Simulation summary

When InAl3P2SbAs (Cm) is calculated with DFT (PBEsol), the B0 is 68 GPa.